Computed values

- Al2 As1 Sb1 in R3m, no. 160, (0001) in-plane biaxial strain of +0.8%: r²SCAN average electron effective mass 0.12 m0
- WMoSe2Te2 in P-6m2: GLLB-SC average electron effective mass 0.44 m0
- C6 Pb1 Sn5 in P3m1, no. 156: r2SCAN+D3(BJ) average electron effective mass 0.06 m0
- CdHg3Br8 in P-42m: PBEsol+D3(BJ) average electron effective mass 0.29 m0
- Li3 Sb1 in Fm3̄m, no. 225: PBE average electron effective mass 0.36 m0
- Al1 Ga1 O3 in R3m, no. 160, (0001) in-plane biaxial strain of +2%: PBE+D3 average electron effective mass 0.30 m0
- Cd1 S2 Zn1 in P4̄m2, no. 115, at the lattice parameters of CdZnSe₂: PBE+D4+SOC average electron effective mass 0.12 m0
- O6 Si2 Sn1 in C222, no. 21, external pressure of 2 GPa: PBEsol average electron effective mass 0.63 m0
- Bi4 Pb7 Se13 in C2/m, no. 12, +1% uniaxial deformation along [100], cell otherwise fixed: PBEsol average electron effective mass 0.14 m0
- ScGa3Al2N6 in P3m1: PBEsol (remark: doubtful) average electron effective mass 0.25 m0
- O2 Si1 in P6₂22, no. 180: PBE average electron effective mass 0.52 m0 [experiment: O2 Si1 (amorphous): electron mass 0.5 m_e (film, tunnelling effective mass, thermally grown thin oxide, Fowler-Nordheim tunnelling)]
- Ag1 Bi1 Br6 Cs1 K1 in F4̄3m, no. 216, (110) in-plane biaxial strain of +2.25%: PBEsol average electron effective mass 0.28 m0
- S1 Se1 Sn1 in C2/m, no. 12, +1% uniaxial deformation along [010], cell otherwise fixed: r2SCAN+rVV10 average electron effective mass 0.35 m0
- GeSi3O8 in C2/m, +2% uniaxial strain along [001]: r²SCAN average electron effective mass 0.44 m0
- Mo1 O9 W2 in Cmmm, no. 65, -0.75% strain applied along the [001] axis: PBEsol (remark: doubtful: the gap is so narrow that the bands may be inverted) average electron effective mass 0.22 m0
- Cd5 Hg1 Se8 Zn2 in P3m1, no. 156: PBE+D3(BJ) average electron effective mass 0.05 m0